Computed values

GGA-PBEsol gives Ti2Cr2CN3 (Cmmm) (1:1 superlattice) a mean nearest-neighbour (NN) distance of chromium for a coordination number of 6 of 2.076 Å.
GGA-PBE predicts that W2VCrN4 (Pmm2) (2:2 superlattice) has a mean nearest-neighbour (NN) distance of chromium for a coordination number of 6 of 2.108 Å.